Sc₂FeAuC [P4/mmm] / DFT-r2SCAN / interband part of Im ε(ω) at a photon energy of 3 eV 11 / interband part of Im ε(ω) at a photon energy of 5 eV 7.4
Ca₃Pt [Pnma] / DFT-r2SCAN / reflectance at a wavelength of 450 nm 48 % / reflectance at a wavelength of 550 nm 62 % / reflectance at a wavelength of 633 nm 63 % / reflectance at a wavelength of 650 nm 63 %